Calculated properties

| compound | theory | remark | result |
|---|---|---|---|
| W diffusion along the Σ19 (116)[1-10] symmetric tilt grain boundary in bcc Mo | RPBE | the same calculation in r2SCAN missed its lab check | relative energy of substitutional W, referenced to the most stable W state there 0.00 eV; E(W_Mo + V_Mo pair) − E(most stable W state there) 0.98 eV; ΔE$_{int}$ for W (interstitial or interstitialcy, relative to the most stable W state there) 0.34 eV |
| grain-boundary diffusion of W along the (10$\bar{1}$1)[1$\bar{2}$10] symmetric tilt boundary of hcp Ru | GGA-PBEsol | the same calculation in r2SCAN missed its lab check | relative energy of substitutional W, referenced to the most stable W state there 0.00 eV; E(W_Ru + V_Ru pair) − E(most stable W state there) 2.16 eV |